DFT results

* non-crystalline SiO₂ with 4.1 surface OH groups per square nanometer, bis(ethylbenzene)molybdenum adsorbed on a full inhibitor layer of acetic acid (bound by AcOH + OH* → C2H3O2* + H2O; 3.4 per nm²), less one molecule per cell,, slab cell with a surface area of 1.45 nm²: r²SCAN+rVV10 (remark: not checked against measurements; a structure isn't fully relaxed; one patch of a glass that a learned potential made; the slab has a lower form) molecular adsorption energy (negative if bound) -0.67 eV